Computed values

Compound, Space group, System, Theory, Remark, Formation energy from the elements [eV atom⁻¹]
YIn2Sc3Pd6 intermetallic, "Immm, no. 71", -, DFT-PBEsol, -, -0.83
yttrium iridium silicide (YIrSi3), "I4mm, no. 107", -, DFT-HSE06, doubtful: it includes the strain energy of another functional's geometry, -0.89
cesium manganese bismuth chloride (CsMnBiCl6), "P312, no. 149", -, r²SCAN+rVV10, doubtful: it includes the strain energy of another functional's geometry, -1.64
Pb2CdO2I2, "C2/m, no. 12", "atomically thin sheet, 1 layer", DFT (LDA), doubtful: it includes the strain energy of another functional's geometry, -1.15